Calculated properties

According to r2SCAN meta-GGA, AuCu3-type YbIn3 has a calculated density of 8.80 g/cc, an energy relative to the most stable decomposition products of -51 meV per atom and a cohesive energy per atom of 2.79 eV/atom. According to r2SCAN meta-GGA, GeV2O7 (space group Pa-3) has an enthalpy of formation of -2.26 eV/atom.